A neutral native gallium interstitial (Gaᵢ) in Sc₂GaBi₃ in P6̄m2 (24-atom simulation cell, with respect to the elemental phases) was studied in WC (remark: doubtful: it includes the strain energy of another functional's geometry), where its ΔE_f equals 0.16 eV. Neutral lanthanum on the yttrium site (La_{Y}) in LaYO₃ in R32 (40-atom simulation cell, with respect to the elemental phases) was studied in r2SCAN+D3(BJ), where its ΔE_f equals 0.51 eV. A neutral bromine vacancy defect (Vac_{Br}) in a sheet of Ca₂CuO₂Br₂ (28-atom simulation cell, with respect to the elemental phases) was studied in PBE (remark: doubtful: it includes the strain energy of another functional's geometry), where its ΔE_f equals 2.32 eV. A neutral nitrogen vacancy defect (Vac_{N}) (next to 6 Ta) in TaNbN₂ in P6̄m2 (32-atom simulation cell, with respect to the elemental phases) was studied in PBEsol (remark: doubtful: it includes the strain energy of another functional's geometry), where its ΔE_f equals 5.58 eV. A neutral Ge-on-Si antisite (site 4 of 5) in SnSi5Ge6 in Pm (24-atom cell, from the pure elements) was studied in LAK (remark: doubtful: it includes the strain energy of another functional's geometry), where its ΔE_f equals -0.03 eV. Within rev-vdW-DF2, a neutral tungsten vacancy defect (Vac_{W}) (10-fold site) in W₂Mo₂STe₇ in Pm (24-atom simulation cell, with respect to the elemental phases) is found to have a ΔE_f of 2.68 eV. Within r²SCAN, a neutral silicon vacancy defect (Vac_{Si}) in FeB-type TiSi in Pnma (32-atom supercell, Si-rich conditions) is found to have a ΔE_f of 2.88 eV. Within PBE, neutral aluminum on the gallium site (Al_{Ga}) (6-fold site) in GaAlO₃ in P1 (30-atom simulation cell, with respect to the elemental phases) is found to have a ΔE_f of -3.01 eV. A neutral In vacancy (site 1 of 6) in In6AsSb5 in P3m1 (36-atom cell, from the pure elements) was studied in LDA (remark: doubtful: it includes the strain energy of another functional's geometry), where its ΔE_f equals 2.58 eV. A neutral Ni interstitial in Mg3Ni20B6 in Fm-3m (29-atom cell, from the pure elements) was studied in LDA (remark: doubtful: it includes the strain energy of another functional's geometry), where its ΔE_f equals 1.86 eV. Within PBEsol, neutral platinum on the silicon site (Pt_{Si}) in Mg₂PtSi in P6₃/mmc (32-atom simulation cell, with respect to the elemental phases) (remark: doubtful: it includes the strain energy of another functional's geometry) is found to have a ΔE_f of 0.01 eV. A neutral Pt vacancy (next to 2 S and 4 Se) in a sheet of Pt3SSe5 (27-atom cell, from the pure elements) was studied in PET-MAD-S 1.6 (machine-learned potential), where its ΔE_f equals 3.51 eV. Within PBE, a neutral Sb vacancy in PbSb2O6 in P-31m (27-atom cell, from the pure elements) is found to have a ΔE_f of 11.72 eV. A neutral cadmium vacancy defect (Vac_{Cd}) in chalcopyrite CdSnAs₂ in I4̄2d (32-atom simulation cell, with respect to the elemental phases) was studied in LDA (remark: doubtful: it includes the strain energy of another functional's geometry), where its ΔE_f equals 2.26 eV. The neutral lithium interstitial (Liᵢ) in Al₃N₂P in Imm2 (30-atom simulation cell, with respect to the elemental phases) was studied in PBE, where its ΔE_f equals 0.97 eV. Within WC, a neutral tellurium vacancy defect (Vac_{Te}) in Cu₃TeS₃Cl in R3m (32-atom simulation cell, with respect to the elemental phases) (remark: doubtful: it includes the strain energy of another functional's geometry) is found to have a ΔE_f of 1.75 eV.